Simulation summary

crystal; space group; functional; remark; highest zone-center phonon frequency [cm-1]
Li2PdH4; I4/mmm; LDA; without LO-TO splitting; 1918